Simulation summary

Ti5Be2B8 (Cmmm) by r2SCAN => D_calc 4.22 g cm⁻³, energy above the convex hull of competing phases 21 meV atom⁻¹, atomization energy per atom 6.28 eV/atom, density of states at the Fermi energy 0.20 per eV per atom
FeAl3 (P42/mnm), (101) surface, no spin by r2SCAN (remark: may be polar) => surface energy 2.0 J m-2
dysprosium orthogallate (R3m) by r2SCAN => V/N 12 Å³ per atom
Hf3Sb2O9 (C2), element: O by HSE06, with a core hole and no reference => mean O 1s core-level binding energy from HSE06 core-hole calculations 528.24 eV
BaNb4O6 (P4/mmm) by r2SCAN => E_form -2.7 eV/atom
Cu2MgSiTe4 (I-42m), temperature: 600, bands: hse06, carriers: electrons, doping: 19 by strained cells' stresses (r²SCAN+rVV10) => longitudinal modulus used as AMSET input 85 GPa
Ti3Mn3GaGe2 (P-62m), (11-21) facet by r2SCAN => surface energy 1.8 J m-2
HfSnS3 (Pnma) by HSE06+D3, of the electrons alone, at long wavelengths => index of refraction 2.873, birefringence 0.159
K2Ba7(O2)8 (P-1) by HSE06 => V/N 18 Å³ per atom
ZrTiN2 (R-3m) by phonons alone in PBEsol, at 300 K => electron mean free path at 300 K 4.6 nm
Bi2Sn2Se5 (P-3m1) by r2SCAN => E_form -0.4 eV/atom
ScTi3N4 (Pm-3m) by r2SCAN => theoretical bandgap energy 0.0 eV
TiPt5Zn2 (P4/mmm) by r2SCAN => E_form -0.8 eV/atom
Rb2ZrTe3 (P21/c), (100) surface by r2SCAN => VBM depth below vacuum 2.1 eV
RaGeO3 (P212121) by r2SCAN => magnetic moment per atom 0.0 μB per atom
ZnZrN2 (Pmc21) by r2SCAN => K_0 144 GPa